Calculated properties

At the ωB97X-D3(BJ) level, the pre-reaction complex of the gas-phase ligand exchange TiH3Br + SiH4 → TiH4 + SiH3Br (multiplicity = 1) shows a r_Si–Br (bond formed during the reaction) of 4.29 Å and a MBO(Si–Br) for the bond formed during the reaction of 0.00.
At the B3LYP-D4/C-PCM level, the intermediate in the aqueous cleavage of the Si-Br bond of Si(SiH3)3-Br (a cluster model of silicon after a halogen's etch) by HF2⁻ (no further explicit waters, etchant at 1 mol/L, associative path; at this point: adduct) shows a Si–Br_LG distance (LG: leaving group) of 2.866 Å, a Si–F bond distance (new bond) of 1.754 Å and an angle subtended at the central atom by the added group and the leaving group of 180 deg.